Simulation summary

r2SCAN meta-GGA gives Y7PdS5 [Cmcm] an average Bader volume per Y atom of 17.1 Å³, an average Bader volume per Pd atom of 39.4 Å³ and an average Bader volume per S atom of 27.0 Å³.
r2SCAN+rVV10 predicts that C12H17Cl2NO4 [P-1] has an average Bader volume per C atom of 8.4 Å³, an average Bader volume per H atom of 5.8 Å³, an average Bader volume per O atom of 16.4 Å³, an average Bader volume per N atom of 8.4 Å³ and an average Bader volume per Cl atom of 29.6 Å³.
r2SCAN meta-GGA predicts that Sc12Co5Te [Immm] has an average Bader volume per Sc atom of 14.2 Å³, an average Bader volume per Co atom of 28.5 Å³ and an average Bader volume per Te atom of 39.2 Å³.
r2SCAN meta-GGA gives SrMgAuGa2 [Imm2] an average Bader volume per Sr atom of 19.5 Å³, an average Bader volume per Mg atom of 7.1 Å³, an average Bader volume per Au atom of 33.4 Å³ and an average Bader volume per Ga atom of 25.2 Å³.